CrOCl [No. 13]; SCAN; net spin moment: 0.0 μB per atom
Ti2CoAl [P4/mmm]; LDA; net spin moment: 0.0 μB per atom
ordered MnS$_{0.5}$Se$_{0.5}$ [No. 21]; HSE; net spin moment: 0.0 μB per atom
intermetallic YTiCo$_{11}$ [No. 44]; GGA-PBE; net spin moment: 1.2 μB per atom; vs measured: YTiCo11 (ThMn12 type, I4/mmm): saturation moment per atom 0.9946 μB (293 K)
titanium niobium oxide (TiNbO$_4$) [No. 119], (001) in-plane biaxial strain of +0.8%; GGA-PBEsol; net spin moment: 0.1 μB per atom
rubidium vanadium oxide (RbV$_2$O$_5$) [No. 59]; r²SCAN; net spin moment: 0.1 μB per atom
intermetallic MnFe$_5$Ni$_6$ [No. 123], at the lattice parameters of MnPt$_5$Ni$_6$; GGA-PBEsol; net spin moment: 1.8 μB per atom
BaFeSiO$_4$ [No. 62]; r²SCAN; net spin moment: 0.0 μB per atom